DFT results

scalar-relativistic r2SCAN gives a free pair of neutral silicon and tin atoms (lowest electronic state found, classical scattering, repulsive part of the potential, Si projectile on a stationary Sn target, lab-frame energy) (remark: not checked against measurements; the basis may hold a barely bound electron too tightly) a nuclear stopping cross section at 3710 eV of 670 eV Å².
scalar-relativistic r2SCAN gives a free pair of neutral nickel and germanium atoms (lowest electronic state found, classical scattering, repulsive part of the potential, Ni projectile on a stationary Ge target, lab-frame energy) (remark: not checked against measurements) a nuclear stopping cross section at 181 eV of 316 eV Å², a nuclear stopping cross section at 542 eV of 608 eV Å², a nuclear stopping cross section at 1808 eV of 1090 eV Å² and a nuclear stopping cross section at 5424 eV of 1650 eV Å².
scalar-relativistic r2SCAN gives a free pair of neutral mercury and bismuth atoms (lowest electronic state found, classical scattering, repulsive part of the potential, Hg projectile on a stationary Bi target, lab-frame energy) (remark: not checked against measurements) a nuclear stopping cross section at 196 eV of 620 eV Å², a nuclear stopping cross section at 588 eV of 1250 eV Å², a nuclear stopping cross section at 1960 eV of 2460 eV Å² and a nuclear stopping cross section at 5880 eV of 4240 eV Å².
scalar-relativistic r2SCAN gives a free pair of neutral strontium and iodine atoms (lowest electronic state found, classical scattering, repulsive part of the potential, Sr projectile on a stationary I target, lab-frame energy) (remark: not checked against measurements) a nuclear stopping cross section at 169 eV of 486 eV Å², a nuclear stopping cross section at 507 eV of 870 eV Å², a nuclear stopping cross section at 1690 eV of 1550 eV Å² and a nuclear stopping cross section at 5071 eV of 2450 eV Å².
scalar-relativistic r2SCAN gives a free pair of neutral titanium and zirconium atoms (lowest electronic state found, classical scattering, repulsive part of the potential, Ti projectile on a stationary Zr target, lab-frame energy) (remark: not checked against measurements) a nuclear stopping cross section at 152 eV of 266 eV Å², a nuclear stopping cross section at 457 eV of 502 eV Å², a nuclear stopping cross section at 1525 eV of 901 eV Å² and a nuclear stopping cross section at 4574 eV of 1340 eV Å².
scalar-relativistic r2SCAN predicts that a free pair of neutral yttrium and niobium atoms (lowest electronic state found, classical scattering, repulsive part of the potential, Y projectile on a stationary Nb target, lab-frame energy) (remark: not checked against measurements) has a nuclear stopping cross section at 196 eV of 466 eV Å², a nuclear stopping cross section at 587 eV of 901 eV Å², a nuclear stopping cross section at 1957 eV of 1640 eV Å² and a nuclear stopping cross section at 5871 eV of 2550 eV Å².
scalar-relativistic r2SCAN predicts that a free pair of neutral arsenic and silver atoms (lowest electronic state found, classical scattering, repulsive part of the potential, As projectile on a stationary Ag target, lab-frame energy) (remark: not checked against measurements) has a nuclear stopping cross section at 169 eV of 366 eV Å², a nuclear stopping cross section at 508 eV of 716 eV Å², a nuclear stopping cross section at 1695 eV of 1310 eV Å² and a nuclear stopping cross section at 5084 eV of 2070 eV Å².
scalar-relativistic r2SCAN predicts that an isolated pair of neutral H and F atoms (lowest electronic state found, classical scattering by the repulsive part of the potential, H striking F at rest, by laboratory energy) (remark: not checked against measurements) has a nuclear stopping cross section at 105 eV of 3.65 eV Å², a nuclear stopping cross section at 316 eV of 4.70 eV Å² and a nuclear stopping cross section at 1053 eV of 4.26 eV Å².
scalar-relativistic r2SCAN gives an isolated pair of neutral Na and Rh atoms (lowest electronic state found, classical scattering by the repulsive part of the potential, Na striking Rh at rest, by laboratory energy) (remark: not checked against measurements) a nuclear stopping cross section at 122 eV of 122 eV Å², a nuclear stopping cross section at 367 eV of 217 eV Å², a nuclear stopping cross section at 1223 eV of 359 eV Å² and a nuclear stopping cross section at 3670 eV of 510 eV Å².
scalar-relativistic r2SCAN predicts that a free pair of neutral fluorine and rhodium atoms (lowest electronic state found, classical scattering, repulsive part of the potential, Rh projectile on a stationary F target, lab-frame energy) (remark: not checked against measurements) has a nuclear stopping cross section at 642 eV of 468 eV Å², a nuclear stopping cross section at 1925 eV of 845 eV Å², a nuclear stopping cross section at 6417 eV of 1470 eV Å² and a nuclear stopping cross section at 19250 eV of 2050 eV Å².
scalar-relativistic r2SCAN gives a free pair of neutral boron and platinum atoms (lowest electronic state found, classical scattering, repulsive part of the potential, Pt projectile on a stationary B target, lab-frame energy) (remark: not checked against measurements) a nuclear stopping cross section at 1905 eV of 476 eV Å², a nuclear stopping cross section at 5714 eV of 868 eV Å², a nuclear stopping cross section at 19047 eV of 1410 eV Å² and a nuclear stopping cross section at 57140 eV of 1930 eV Å².
scalar-relativistic r2SCAN gives an isolated pair of neutral Be and Hf atoms (lowest electronic state found, classical scattering by the repulsive part of the potential, Be striking Hf at rest, by laboratory energy) (remark: not checked against measurements) a nuclear stopping cross section at 105 eV of 22.5 eV Å², a nuclear stopping cross section at 315 eV of 37.8 eV Å², a nuclear stopping cross section at 1050 eV of 58.6 eV Å² and a nuclear stopping cross section at 3151 eV of 77.6 eV Å².
scalar-relativistic r2SCAN gives a free pair of neutral iron and tellurium atoms (lowest electronic state found, classical scattering, repulsive part of the potential, Fe projectile on a stationary Te target, lab-frame energy) (remark: not checked against measurements) a nuclear stopping cross section at 144 eV of 271 eV Å², a nuclear stopping cross section at 431 eV of 512 eV Å², a nuclear stopping cross section at 1438 eV of 910 eV Å² and a nuclear stopping cross section at 4313 eV of 1450 eV Å².
scalar-relativistic r2SCAN gives an isolated pair of neutral Zn and Ru atoms (lowest electronic state found, classical scattering by the repulsive part of the potential, Ru striking Zn at rest, by laboratory energy) (remark: not checked against measurements) a nuclear stopping cross section at 255 eV of 498 eV Å², a nuclear stopping cross section at 764 eV of 938 eV Å², a nuclear stopping cross section at 2546 eV of 1730 eV Å² and a nuclear stopping cross section at 7638 eV of 2830 eV Å².
scalar-relativistic r2SCAN predicts that an isolated pair of neutral F and Cs atoms (lowest electronic state found, classical scattering by the repulsive part of the potential, F striking Cs at rest, by laboratory energy) (remark: not checked against measurements) has a nuclear stopping cross section at 114 eV of 82.0 eV Å², a nuclear stopping cross section at 343 eV of 153 eV Å², a nuclear stopping cross section at 1143 eV of 250 eV Å² and a nuclear stopping cross section at 3429 eV of 348 eV Å².
scalar-relativistic r2SCAN predicts that an isolated pair of neutral P and Xe atoms (lowest electronic state found, classical scattering by the repulsive part of the potential, Xe striking P at rest, by laboratory energy) (remark: not checked against measurements) has a nuclear stopping cross section at 524 eV of 764 eV Å², a nuclear stopping cross section at 1572 eV of 1310 eV Å², a nuclear stopping cross section at 5239 eV of 2160 eV Å² and a nuclear stopping cross section at 15717 eV of 3070 eV Å².
scalar-relativistic r2SCAN predicts that an isolated pair of neutral As and Mo atoms (lowest electronic state found, classical scattering by the repulsive part of the potential, Mo striking As at rest, by laboratory energy) (remark: not checked against measurements) has a nuclear stopping cross section at 228 eV of 506 eV Å², a nuclear stopping cross section at 684 eV of 943 eV Å², a nuclear stopping cross section at 2281 eV of 1680 eV Å² and a nuclear stopping cross section at 6842 eV of 2710 eV Å².
scalar-relativistic r2SCAN predicts that a free pair of neutral potassium and niobium atoms (lowest electronic state found, classical scattering, repulsive part of the potential, K projectile on a stationary Nb target, lab-frame energy) (remark: not checked against measurements) has a nuclear stopping cross section at 142 eV of 247 eV Å², a nuclear stopping cross section at 426 eV of 443 eV Å², a nuclear stopping cross section at 1421 eV of 756 eV Å² and a nuclear stopping cross section at 4263 eV of 1090 eV Å².
scalar-relativistic r2SCAN predicts that a free pair of neutral selenium and zirconium atoms (lowest electronic state found, classical scattering, repulsive part of the potential, Zr projectile on a stationary Se target, lab-frame energy) (remark: not checked against measurements) has a nuclear stopping cross section at 216 eV of 499 eV Å², a nuclear stopping cross section at 647 eV of 920 eV Å², a nuclear stopping cross section at 2155 eV of 1610 eV Å² and a nuclear stopping cross section at 6465 eV of 2580 eV Å².
scalar-relativistic r2SCAN predicts that a free pair of neutral tellurium and bismuth atoms (lowest electronic state found, classical scattering, repulsive part of the potential, Te projectile on a stationary Bi target, lab-frame energy) (remark: not checked against measurements) has a nuclear stopping cross section at 161 eV of 474 eV Å², a nuclear stopping cross section at 483 eV of 929 eV Å², a nuclear stopping cross section at 1611 eV of 1800 eV Å² and a nuclear stopping cross section at 4832 eV of 3000 eV Å².
scalar-relativistic r2SCAN predicts that an isolated pair of neutral Ga and Cd atoms (lowest electronic state found, classical scattering by the repulsive part of the potential, Ga striking Cd at rest, by laboratory energy) (remark: not checked against measurements) has a nuclear stopping cross section at 162 eV of 341 eV Å², a nuclear stopping cross section at 486 eV of 657 eV Å², a nuclear stopping cross section at 1620 eV of 1190 eV Å² and a nuclear stopping cross section at 4861 eV of 1890 eV Å².
scalar-relativistic r2SCAN gives a free pair of neutral nickel and molybdenum atoms (lowest electronic state found, classical scattering, repulsive part of the potential, Ni projectile on a stationary Mo target, lab-frame energy) (remark: not checked against measurements) a nuclear stopping cross section at 161 eV of 281 eV Å², a nuclear stopping cross section at 484 eV of 543 eV Å², a nuclear stopping cross section at 1612 eV of 1040 eV Å² and a nuclear stopping cross section at 4835 eV of 1680 eV Å².
scalar-relativistic r2SCAN predicts that a free pair of neutral lanthanum and thallium atoms (lowest electronic state found, classical scattering, repulsive part of the potential, La projectile on a stationary Tl target, lab-frame energy) (remark: not checked against measurements) has a nuclear stopping cross section at 168 eV of 504 eV Å², a nuclear stopping cross section at 504 eV of 971 eV Å², a nuclear stopping cross section at 1680 eV of 1890 eV Å² and a nuclear stopping cross section at 5039 eV of 3190 eV Å².
scalar-relativistic r2SCAN gives a free pair of neutral aluminum and sulfur atoms (lowest electronic state found, classical scattering, repulsive part of the potential, S projectile on a stationary Al target, lab-frame energy) (remark: not checked against measurements) a nuclear stopping cross section at 219 eV of 311 eV Å², a nuclear stopping cross section at 656 eV of 491 eV Å², a nuclear stopping cross section at 2188 eV of 757 eV Å² and a nuclear stopping cross section at 6565 eV of 912 eV Å².